{"compound": "Re", "space_group": "P63/mmc", "system": "free-standing 0.22 nm thick (0001) film, 1 atomic layer, 300 K, current along [11-20]", "method": "r2SCAN", "remark": "not checked against measurements; the relaxation wasn't fully converged; magnetic here, unlike the bulk, perhaps spuriously", "width-normalized ballistic conductance at ΔE_F = -0.2 eV [G₀/nm]": 8.98, "width-normalized ballistic conductance at ΔE_F = -0.1 eV [G₀/nm]": 9.08, "width-normalized ballistic conductance at ΔE_F = +0.1 eV [G₀/nm]": 9.26, "width-normalized ballistic conductance at ΔE_F = +0.2 eV [G₀/nm]": 9.33}
{"compound": "aqueous-phase scission of the gallium–nitrogen bond in Ga(OH)F(H2O)-NHGa(OH)2(H2O) (a molecular model for GaN) by HF", "system": "3 additional explicit water molecules, 1 M etchant, pathway in which the metal first binds the incoming group", "method": "r²SCAN-D4/SMD//B3LYP-D4", "remark": "this method missed its lab check; the change with temperature is unreliable; the metal has fewer neighbors than in many solids, so may react far more easily than its film; the metal may hold too few waters; ωB97M-V's barriers on metals are below measured ones; forms with a further bridge, which can be much lower, were left out", "log10(k_Eyring/s⁻¹) per bond at 80 °C with 1 mol/L etchant": 3.1}
{"compound": "amorphous indium gallium zinc oxide with an atomic ratio of In:Ga:Zn = 1:3:2", "system": "Ga atom (bonded to 4 O; 2.31 Å from the defect) at interstitial H (charge -1; as a hydroxyl; nearest metals Ga at 2.3 Å, Zn at 2.5 Å, Zn at 3.0 Å, In at 3.2 Å and Zn at 3.4 Å)", "method": "r2SCAN", "remark": "such values missed their lab check; a learned potential made the glass; metals trap two of the electrons, and in HSE06 such forms are almost never as stable as charge +1", "NQCC C_Q for Ga-71 [MHz]": 6.4, "quadrupole asymmetry parameter η": 0.54}
{"compound": "amorphous In-Ga-Zn oxide (In:Ga:Zn = 1:1:4)", "system": "O atom (bonded to 1 In, 1 Ga and 1 Zn; 3.12 Å from the defect) at interstitial H (charge -1; as H on metal; nearest metals Zn at 1.6 Å, Zn at 1.7 Å, Ga at 3.0 Å, Ga at 3.1 Å and Zn at 3.6 Å)", "method": "LAK on r²SCAN geometries", "remark": "such values missed their lab check; a learned potential made the glass; usually not the lowest form at this charge", "¹⁷O QCC (C_Q) [MHz]": 4.76}
{"compound": "monoclinic zirconium(IV) oxide", "system": "complex formed by a lanthanum substitutional on zirconium and an oxygen monovacancy, charge 0, spin 1/2, on the O site with 3 Zr at a mean 2.09 Å, about C1 symmetry, nucleus: Zr with 6 O at 2.07 to 2.17 Å, 3.6 Å from the atom with the most spin", "method": "HSE06", "remark": "not checked against measurements", "⁹¹Zr quadrupole coupling constant C_Q [MHz]": -55.8, "η": 0.23}
{"compound": "CuCl(110)", "system": "reaction Cu* + Cl* + DME(g) → Cu vacancy + CuCl(DME)(g) (DME = 1,2-dimethoxyethane) at a top Cu atom (originally bonded to 3 Cl), 1.60 nm² surface cell", "method": "rev-vdW-DF2//r²SCAN+rVV10", "remark": "not checked against measurements; the whole slab distorted, so it may not be the real surface", "ΔE_overall per atom removed [eV]": 1.12}
{"compound": "α-Al2O3(0001) slab with a fluorinated surface holding 15.3 F per nm²", "system": "ligand transfer F* + GaCl3 → Cl* + GaFCl2, which hands Cl to a top Al atom (originally bonded to 3 O and 3 F), 1.37 nm² surface cell", "method": "transition-state theory on HSE06-D3(BJ)//r²SCAN+rVV10", "remark": "r2SCAN+rVV10 missed its lab check on barriers; a surface atom is also pulled from its site; the products lie above the transition state", "base-10 logarithm of the forward rate per unoccupied site in s⁻¹, from the gas at 1 Torr, 150 °C": -20.0, "base-10 logarithm of the forward rate per unoccupied site in s⁻¹, from the gas at 1 Torr, 250 °C": -15.9, "base-10 logarithm of the forward rate per unoccupied site in s⁻¹, from the gas at 1 Torr, 350 °C": -13.0, "log10 of the rate constant (s⁻¹) from the adsorbed state at 150 °C": -14.3, "log10 of the rate constant (s⁻¹) from the adsorbed state at 250 °C": -9.2, "log10 of the rate constant (s⁻¹) from the adsorbed state at 350 °C": -5.7}
{"compound": "beta-Ga2O3", "space_group": "C2/m", "system": "Mg on Ga's site next to a vacancy of Ga, on the Ga site with 4 O neighbours at a mean 1.84 Å and the Ga site with 6 O neighbours at a mean 2.00 Å, net spin 1 μB at charge +1 and 2 μB at charge 0, in a metastable form at charge +1 and 0", "method": "HISS", "remark": "the same atoms are lower as another defect; may be a broken-symmetry spin state; one charge is never the lowest (negative U); the pair isn't bound at some charges; such values missed their lab check", "vertical optical emission energy, conduction band to defect, charge +1 before capture [eV]": 2.25, "vertical optical ionization energy, electron to the conduction band, initial charge state 0 [eV]": 5.02}
{"compound": "amorphous indium gallium zinc oxide with an atomic ratio of In:Ga:Zn = 2:1:3", "system": "O atom (neighbours Zn at 1.94 Å (which has 4 O), Ga at 1.99 Å (5 O), Zn at 2.16 Å (5 O), In at 2.27 Å (6 O)), quenched structure 6, no defects, broadening of 1 eV, energy axis shifted so the ZnO peak matches experiment", "method": "r²SCAN with half a core hole", "remark": "not checked against measurements; a learned potential made the glass", "O K-edge XAS peak cross-section (1st of 2 peaks) [Mb]": 1.00, "O K-edge XAS intensity at the top of peak 2 of 2 (as a cross section) [Mb]": 1.12}
{"compound": "α-cristobalite SiO2(101) with 4.9 single Si-OH groups per nm²", "system": "reaction O-Mn(EtCp)* + HCOOH → O-Mn(O2CH)* + EtCpH (co-reactant's ligand exchange; following O-H* + Mn(EtCp)2 → O-Mn(EtCp)* + EtCpH; the grafted Mn is bonded to one O and one OH of the surface), 1.63 nm² surface cell", "method": "transition-state theory on r²SCAN+rVV10", "remark": "this method missed its lab check on barriers; the products lie above the transition state", "log10 of the rate constant in s⁻¹ from the adsorbed state at 100 °C": 8.4, "log10 of the rate constant in s⁻¹ from the adsorbed state at 200 °C": 9.4, "log10 of the rate constant in s⁻¹ from the adsorbed state at 300 °C": 10.1, "log10 of the rate constant in s⁻¹ from the adsorbed state at 400 °C": 10.5}
{"compound": "the transition state in the aqueous cleavage of the Ge-H bond of Ge(GeH3)3-H (a cluster model of germanium) by HF2⁻ with NH4⁺", "system": "3 further explicit waters, etchant at 1 mol/L, its parts already together, direct path with no adduct; at this point: Ge-F forms, Ge-H breaks and H transfer", "method": "ωB97M-V/SMD//B3LYP-D4", "WBI of the Ge–H bond to the leaving group": 0.34, "central Ge atomic charge (IAO) [e]": 0.30, "charge of the departing H atom in the intrinsic atomic orbital basis [e]": -0.23, "WBI of the forming Ge–F bond": 0.31}
{"compound": "hydroxylated monoclinic HfO2 (-111) facet with 2.3 terminal OH and 2.3 μ-OH groups per nm²", "system": "surface O atom (bonded to Hf, and to Si of the adsorbate; 0.1 Å above the adsorbate-free surface's top heavy atom) beside reacted SiMeCl3 (split into CH3Cl2Si (on Hf and O) and Cl (on Hf)), surface concentration Γ = 0.76 nm⁻²", "method": "HSE06 ΔSCF on r²SCAN+rVV10 geometries", "remark": "its lab check passed, but had no case like this; other products may be lower", "binding energy E_b of the oxygen 1s level with respect to the vacuum level of the surface without adsorbates (calibrated to one measured line) [eV]": 535.93, "XPS chemical shift of O 1s from the substrate component [eV]": 0.74}